Calculated properties

formula  case  functional  remark  IR band intensity per simulation cell (electric field along the surface normal) [km/mol]
amorphous SiO₂ surface model (OH coverage = 4.1 nm⁻²)  band of the O-H stretch of OH bonded to Si (one mode per cell) at the reacting site after the step O-H* + O-Ru(EtCp)* → (O)2Ru* + EtCpH (earlier: Ru(EtCp)(dmpd) binds at O-H and loses dmpd as Hdmpd; dmpd = 2,4-dimethylpentadienyl), 1.5 nm² surface cell  r²SCAN+rVV10  not checked against measurements; one small patch, and a learned potential made the glass; the product may have lower forms  2.8